Calculated properties

## low-density a-InGaZnO4 (ρ = 4.75 g/cm³), O atom (bonded to 1 Ga and 2 Zn; 2.92 Å from the defect) at interstitial H (charge +1; as a hydroxyl; nearest metals Zn at 2.4 Å, Ga at 2.5 Å, Zn at 2.7 Å, Zn at 3.3 Å and Zn at 3.3 Å)
LAK on r2SCAN geometries results
remark: such values missed their lab check; a learned potential made the glass; includes a lasting rearrangement of the glass
¹⁷O NMR quadrupolar coupling parameter C_Q: 5.34 MHz